{"compound": "MgIn2S4", "space_group": "I-42m", "system": "zinc dopant on an indium site", "method": "the study of a defect (r2SCAN, along one configuration coordinate)", "RT width of the acceptor PL band [eV]": 0.48, "Huang-Rhys factor of the defect": 31.3}
{"compound": "EuIn23As8Se23Br", "space_group": "Cm", "method": "r2SCAN+rVV10", "formation energy per atom [eV per atom]": -0.62}
{"compound": "La2CuO2(O2)2", "space_group": "P-1", "method": "r2SCAN+U+rVV10", "bulk modulus B [GPa]": 142}
{"compound": "Ni16TlAl10P2", "space_group": "P4/mmm", "method": "r2SCAN", "formation energy per atom [eV per atom]": -0.53}
{"compound": "CaLaMgTaO6", "space_group": "Pc", "method": "HSE06", "computed electronic band gap [eV]": 5.94}
{"compound": "MgMoB4", "space_group": "Cmcm", "system": "(110) surface", "method": "r2SCAN", "E_ad of H using r²SCAN [eV]": -1.02, "E_ad of N using r²SCAN [eV]": -0.76, "E_ads(H) − E_ads(N) (r2SCAN) [eV]": -0.25}
{"compound": "Sr2Ta2O7", "space_group": "Cmc21", "method": "r2SCAN", "shear modulus G [GPa]": 75, "tensile modulus [GPa]": 187}
{"compound": "InSnTe3 (0001) surface", "space_group": "R3m", "method": "r2SCAN", "surface energy σ [J m⁻²]": 0.04}
{"compound": "LuAP (LuAlO3)", "system": "(1 1 2) face", "method": "r2SCAN", "surface energy σ [J m⁻²]": 1.74}
{"compound": "TaWCN", "space_group": "Cm", "system": "dilute Cu solute", "method": "r2SCAN", "Cu solution enthalpy [eV]": 2.93, "enthalpy of solution of Cu at saturation [eV]": 2.93, "change in crystal volume on incorporating a single copper impurity [Å³]": -0.6, "change in heat of solution ΔH_sol on going from the elemental reference to saturation [eV]": 0.00}
{"compound": "Sb8O11", "space_group": "P3m1", "method": "G₀W₀@r2SCAN (with r2SCAN's spin-orbit coupling added)", "computed E_g^dir (G0W0+SOC) [eV]": 3.14, "computed energy of the minimum direct gap above E_g in G₀W₀ with SO coupling [eV]": 0.28}
{"compound": "Al7As5Se3", "space_group": "Pmc2_1", "system": "germanium dopant on an arsenic site", "method": "r2SCAN+rVV10, against HSE06's band edges", "acceptor ionization energy [eV]": 0.61, "deepest defect level measured from the nearest band edge [eV]": 0.61, "acceptor PL peak energy [eV]": 1.85, "classical carrier capture barrier ΔE_b [eV]": 3.03}